DFT results

SiO$_2$(amorphous)/HfO$_2$(largely crystalline) with a layer of 75% Po–25% Dy mixed oxide by DFT (r2SCAN) (remark: a learned potential made the glass) → added thickness 3.006 Å, energy per cation from its crystalline oxide -0.126 eV
amorphous SiO2/largely crystalline HfO2 with an oxide layer of 50% Ga and 50% Po by DFT (r2SCAN) (remark: a learned potential made the glass) → added thickness 2.621 Å, energy per cation from its crystalline oxide 0.106 eV
SiO$_2$(amorphous)/HfO$_2$(largely crystalline) with a layer of 75% Tm–25% Po mixed oxide by DFT (r2SCAN) (remark: a learned potential made the glass) → added thickness 2.666 Å, energy per cation from its crystalline oxide 0.044 eV
amorphous SiO2/largely crystalline HfO2 with an oxide layer of Po, at 10.9×10¹⁴ cations/cm² by DFT (r2SCAN) (remark: a learned potential made the glass; this method failed its lab check) → added thickness 4.678 Å, energy per cation from its crystalline oxide 0.000 eV